Calculated properties

Task: estimate the ωB97M-V/SMD//B3LYP-D4 with no outer waters result for [WCl(OH)5]2- (solvent: water) (octahedral, triplet).
Answer: HOMO energy -6.491 eV, LUMO energy (may be a diffuse state) 0.817 eV, continuum solvation energy -881.9 kJ/mol and dipole moment (about the center of mass) 6.12 D

Q: What does HSE06 give for a substitutional W impurity at the Hf site next to a substitutional Sn impurity at the Hf site in monoclinic hafnium(IV) oxide [#14] (in its lowest form at each charge) (remark: not checked against measurements)?
A: The relaxation volume (charge 0) is -2.8 Å³.

Task: estimate the HSE06 result for an O vacancy defect next to a substitutional N impurity at the O site in theta-aluminum(III) oxide (charge 0, spin 1/2, on the O site with 3 Al at a mean 1.83 Å and the O site with 4 Al at a mean 1.93 Å, about Cs symmetry, nucleus: O with 3 Al at 1.75 to 1.88 Å, 1.75 Å from the atom with the most spin, mean of 2 alike) (remark: this charge is never the stable one).
Answer: principal ¹⁷O hyperfine value (smallest in size) -26.6 MHz, principal ¹⁷O hyperfine value (middle in size) -27.1 MHz, principal ¹⁷O hyperfine value (largest in size) -45.7 MHz and core-polarization part of the isotropic ¹⁷O hyperfine coupling 4.42 MHz

Task: estimate the HSE06 on r2SCAN geometries result for an O vacancy holding one H (charge 0; as H on metal; the missing O was bonded to 1 In and 2 Ga; nearest metals Ga at 1.7 Å, In at 2.2 Å, Ga at 2.9 Å, Ga at 3.2 Å and Ga at 3.6 Å) in amorphous multicomponent oxide with In, Ga and Zn cations in a mole ratio of 1:4:1 (remark: not checked against measurements; a learned potential made the glass; it may ionize in a larger cell; this form is never the stable one in HSE06).
Answer: standard deviation of the whole ESR pattern from In, Ga and H hyperfine splittings 135.0 mT, standard deviation of the whole ESR pattern from In, Ga and H hyperfine splittings (without the nucleus that adds most) 12.0 mT and participation ratio of the spin (as a share of a cell of about 170 atoms) 0.028

Q: What does rev-vdW-DF2 give for MoBr2 adsorbed on Si-terminated Mo3Si(110) precovered with 17.7 Si per nm² (1.35 nm² cell) (remark: the surface itself rearranges; the search may have missed a lower arrangement of the layer)?
A: The shortest bond from adsorbate Mo to surface Si is 2.42 Å, the shortest bond from adsorbate Mo to surface Mo is 3.31 Å, the shortest bond from adsorbate Br to surface Si is 2.44 Å and the longest Mo-Br bond length within the adsorbate is 2.77 Å.

Q: What does LC-ωPBE-D3(BJ)/SMD//B3LYP-D4 give for neutral aqueous hydrolysis of ScF2(H2O)–NHSc(OH)2(H2O) (a cluster mimicking ScN) at the Sc–N bond (3 further explicit waters, in pure water, hydrolysis) (remark: this method missed its lab check; the change with temperature is unreliable; the metal has fewer neighbors than in many solids, so may react far more easily than its film; the metal may hold too few waters; ωB97M-V's barriers on metals are below measured ones; forms with a further bridge, which can be much lower, were left out)?
A: The log10 of the Eyring rate per bond in s⁻¹ (80 °C, in pure water) is 6.2 and the log10 of the Eyring rate per bond in s⁻¹ (160 °C, in pure water) is 7.5.

Q: What does HISS give for a substitutional Zn impurity at the Ga site next to a substitutional Be impurity at the Ga site in hexagonal gallium mononitride (net spin 1 μB at charge -1 and 0 μB at charge -2) (remark: the pair isn't bound at some charges; this method missed its lab check)?
A: The transition level above valence band (-1/-2) is 1.44 eV and the transition level below conduction band (-1/-2) is 2.62 eV.

Q: What does r2SCAN give for an O atom (bonded to 4 In; 1.79 Å from the defect) at an O vacancy (charge +2; the missing O was bonded to 3 In; nearest metals In at 2.1 Å, In at 2.1 Å, In at 2.7 Å, Zn at 3.0 Å and In at 3.8 Å) in amorphous In-Zn oxide (In:Zn = 5:1) (remark: not checked against measurements; a learned potential made the glass; without the cell's charged background, about 0.2 eV higher per unit of positive charge; with the core hole its sign may differ)?
A: The initial-state O 1s binding-energy shift (relative to its element's mean in the defect-free film) is 0.31 eV and the initial-state O 1s binding-energy shift (relative to the same atom without the defect) is 0.12 eV.

Task: estimate the PBE0-D3(BJ)//ωB97X-D3(BJ) result for the pre-reactive complex for the oxidative addition reaction Mo(CH2CHCHCH2)2 + SiH2Cl2 → MoH(CH2CHCHCH2)2(SiHCl2) in the gas phase (triplet) (remark: not checked against measurements).
Answer: enthalpy at 298 K relative to the separated reactants -13.8 kJ/mol

Q: What does transition-state theory with Eckart tunneling on PW6B95-D3(BJ)//ωB97X-D3(BJ) give for the gas-phase addition WO2Cl2 + SiH3N(CH3)2 → WO(N(CH3)2)(SiH3O)Cl2 (remark: not checked against measurements; overstated, as the saddle lies below the reactants; may be far slower at low pressure)?
A: The log10 of the rate constant in cm³ molecule⁻¹ s⁻¹ (100 °C, high-pressure limit) is -14.6, the log10 of the rate constant in cm³ molecule⁻¹ s⁻¹ (200 °C, high-pressure limit) is -15.0, the log10 of the rate constant in cm³ molecule⁻¹ s⁻¹ (300 °C, high-pressure limit) is -15.3 and the log10 of the rate constant in cm³ molecule⁻¹ s⁻¹ (400 °C, high-pressure limit) is -15.4.

Q: What does ωB97M-V//ωB97X-D3(BJ) give for gaseous AsMe(OSiMe3) (name: methyl(trimethylsiloxo)arsenic) (remark: not checked against measurements)?
A: The adiabatic electron affinity is 0.91 eV.

Q: What does DD-r2SCAN give for C on O's site next to Fe on Ga's site in β-Ga2O3 [C2/m] (in its lowest form at each charge) (remark: the pair may not be bound; the supercell may bias an open shell's anisotropy; not checked against measurements)?
A: The lowest principal value of the elastic dipole (positive if it expands the crystal) (charge 0) is -3.9 eV, the middle principal value of the elastic dipole (positive if it expands the crystal) (charge 0) is 11.5 eV and the highest principal value of the elastic dipole (positive if it expands the crystal) (charge 0) is 14.7 eV.

Q: What does r2SCAN give for extra H atom at an interstitial site near the amorphous ZrO2/amorphous Al2O3 interface (4.2 Å into the amorphous ZrO2 from interface 2, bonded to 1 O at charge +1, bonded to 2 Zr at charge -2) (remark: one site in one model; a metastable level in HSE06; the glass itself may hold the carrier; the H stays a proton, with its electrons on the stack's own atoms; the same calculation in HSE06 missed its lab check)?
A: The transition level above valence band of amorphous ZrO2 (+1/0) is 3.82 eV.

Q: What does LAK on r2SCAN geometries give for an O atom (bonded to 3 Ga; 3.00 Å from the defect) at an O vacancy holding one H (charge -1; as H on metal; the missing O was bonded to 2 Ga and 1 Zn; nearest metals Ga at 1.8 Å, Ga at 1.8 Å, Zn at 2.4 Å, Zn at 3.0 Å and Zn at 3.3 Å) in amorphous Ga-Zn oxide (Ga:Zn = 1:1) (remark: such values missed their lab check; a learned potential made the glass; metals trap two of the electrons)?
A: The quadrupole coupling C_Q of ¹⁷O is 5.15 MHz.

Task: estimate the rev-vdW-DF2 result for the reaction Sc(MeCp)3* → Sc(cyclo[C(CH2)CHCHCHCH])(MeCp)2* + H* on Al/Sc-terminated Al3Sc(111) precovered with 2.0 (MeCp) per nm² (2.03 nm² cell) (remark: the surface itself rearranges).
Answer: C-H distance in the transition state (breaking bond) 1.62 Å, magnitude of the transition state's imaginary frequency (rigid slab) 905 cm-1, net Bader charge on the adsorbate in the transition state -0.86 e and zero-point correction to the forward barrier -0.21 eV

Task: estimate the r2SCAN+rVV10 result for Lu-doped monoclinic HfO2 (P21/c) with Lu on 6.25% of cation sites and charge-compensating vacancies on 1.56% of O sites (clamped to the polar phase's (111) plane at -2% biaxial strain, in its own lowest orientation, one quasi-random Hf30Lu2O63 cell) (remark: not checked against measurements; the monoclinic phase is strongly distorted).
Answer: shortest edge of the pseudocubic cell 5.040 Å, middle edge of the pseudocubic cell 5.142 Å and longest edge of the pseudocubic cell 5.330 Å